Computed values

When one triplet O2 molecule in amorphous SiO2 (densified) is calculated with r2SCAN on r2SCAN+rVV10 geometries (remark: not checked against measurements; the glass is a bond-switching model; the search can miss sites where the gas takes an electron or reacts), the binding energy at the deepest site in the host (free gas as zero, negative if bound, median across 5 cells) is 0.13 eV.